Calculations on Hf2S (hafnium sulfide) (P63/mmc) with r²SCAN+rVV10 yield a shear modulus of 83 GPa and a Young's modulus of elasticity of 210 GPa.

With r2SCAN meta-GGA, we obtain for half-Heusler GdNiBi a theoretical E_g of 0.36 eV.

With vdW-DF3-opt2, we obtain for HfTe3 (P21/m) a density ρ of 8.16 g/cm³, an energy above the lowest-energy combination of other phases of -10 meV per atom and a total density of states (TDOS) at E_F of 0.33 per eV per atom.

Calculations on Pd2P2O7 (C2/c) with r2SCAN meta-GGA yield a net magnetic moment μ of 0.00 μB per atom.